DFT results

## double perovskite Ca3O6Te
HSE06 hybrid DFT results
calculated maximum gap around the Fermi energy: 5.536 eV
calculated electronic gap between occupied and empty levels: 5.536 eV